DFT results

According to PBE0, MoSn3Zn4P16O48 in P1, No. 1 has a calculated band-gap energy of 4.36 eV.
At the r2SCAN level, BiPd2Ca2 in Immm, No. 71 shows a ρ_calc of 7.09 g/cc, a cohesive energy of 3.72 eV per atom and a DOS at E_F of 0.37 per eV per atom.
At the r2SCAN+rVV10 level, ZrIn2Se3 in P21/m, No. 11 shows a lowest optical phonon frequency at Γ of 32 cm-1 and a maximum phonon frequency ω_max at the Gamma point (no NAC) of 234 cm-1.
At the r2SCAN+rVV10 level, wurtzite BP in P63mc shows a net spin moment of 0.00 μB/atom.
According to r2SCAN, the Ga2SiSe(211) surface in I-42d, No. 122 has a surface energy per unit area of 0.76 J m-2.
According to r2SCAN, Ta3SiN4 in Pm-3m, No. 221 has a mean atomic volume of 10.6 A^3/atom.
At the a search for surface states (r2SCAN) level, CuPtSbS3 in P212121 shows a calculated energy depth to which empty surface states extend into the bandgap of 0.00 eV, a calculated extent of occupied surface states into the band gap of 0.00 eV and a calculated total extent of surface states into the band gap of 0.00 eV.
At the PBEsol level, Ta16NiBa7O48 in Cm, No. 8 shows a calculated band-gap energy of 0.63 eV.
According to r2SCAN, the TaP(102) surface in I41md, No. 109 has a surface energy per unit area of 2.66 J m-2.
At the r2SCAN+rVV10 level, Ba3OTe2 in Pnma shows a bulk elastic modulus of 32 GPa.
At the r2SCAN+rVV10 level, the Zr2B(0001) surface in R-3m, No. 166 shows a surface energy per unit area of 1.96 J m-2.
According to r2SCAN, Al2HoSi2 in P-3m1, No. 164 has a modulus of rigidity of 47 GPa and a tensile modulus of 120 GPa.